First-principles data

Formula; System; Theory; Remark; Minimum principal static relative permittivity; Second-largest principal static dielectric constant; max. principal static k-value
Ruddlesden-Popper-type Sr₅Ti₄O₁₃ in which Ti is partly replaced by Al and Nb (1 and 1, respectively, per 2 formula units); lowest-energy arrangement found, stress-free relaxation, SG C2, a ≤ b per the ideal Ruddlesden-Popper cell, single domain at 0 K with strain fixed; DFT-LDA; the same calculation in r2SCAN+rVV10 missed its lab check; 31.0; 117; 121
perovskite-phase SrTiO₃ with Bi occupying 1 of the Sr sites and Sc occupying 1 of the Ti sites in 8 formula units; one quasi-random cell, stress-free, space group R3, pseudocubic axes a ≤ b ≤ c, single domain at 0 K and fixed strain; r²SCAN+rVV10 with PBEsol's Born charges and ε∞; "this method missed its lab check; the cell is polar, so this may be a frozen ferroelectric's response; omits the quantum motion that keeps real SrTiO3 non-polar"; 42.8; 84.5; 84.5
Bi/F co-substituted rutile TiO₂ (1 Ti-site Bi and 1 O-site F per 16 f.u.); lowest-energy configuration found, relaxed to zero stress, space group P1, ideal rutile axes with a ≤ b, single domain at 0 K and constant strain; DFT (PBEsol); "the same calculation in r2SCAN+rVV10 missed its lab check; the rutile cell can't hold a distortion that may lower it; a very soft mode makes the permittivity uncertain along one axis; functionals disagree on whether it's polar; the cell is polar, so this may be a frozen ferroelectric's response; undoped rutile TiO2 comes out much too soft"; 38.5; 280; 394
perovskite cell of 8 CaTiO₃ units with 1 of its calcium atoms replaced by cadmium; stress-free cell, Pm, pseudocubic setting a ≤ b ≤ c, monodomain state at 0 K, mechanically clamped; DFT-LDA; "the same calculation in r2SCAN+rVV10 missed its lab check; the perovskite cell's tilts and polarity may come from its cation order; the cell is polar, so this may be a frozen ferroelectric's response; r2SCAN+rVV10 overestimates undoped CaTiO3's permittivity"; 117; 142; 159
perovskite BaTiO₃ supercell of 8 formula units with 2 Ti replaced by Er and 1 O removed; lowest-energy configuration found, zero stress, space group P1, pseudocubic axes a ≤ b ≤ c, single-domain response at 0 K and constant strain; r²SCAN+rVV10 with PBEsol's Born charges and ε∞; this method missed its lab check; 22.7; 27.0; 28.2
V-substituted TiO₂ (rutile phase, 4 V replacing Ti, 1 Ti vacancy, 16 f.u. cell); lowest-energy configuration found, relaxed to zero stress, space group C2, ideal rutile axes with a ≤ b, single domain at 0 K and constant strain; r²SCAN+rVV10 with PBEsol's Born charges and ε∞; "this method missed its lab check; functionals disagree on how polar it is; the cell is polar, so this may be a frozen ferroelectric's response; undoped rutile TiO2 comes out much too soft"; 147; 179; 200
rutile TiO2 with 2 Sc for Ti and 1 Mo for Ti in 16 formula units; lowest arrangement found, stress-free, space group Fmm2, the ideal rutile cell's axes a ≤ b, single domain at 0 K and fixed strain; DFT-LDA; "the same calculation in r2SCAN+rVV10 missed its lab check; the rutile cell can't hold a distortion that may lower it; functionals disagree over twofold along one direction; functionals give different space groups; the cell is polar, so this may be a frozen ferroelectric's response; undoped rutile TiO2 comes out much too soft"; 315; 397; 477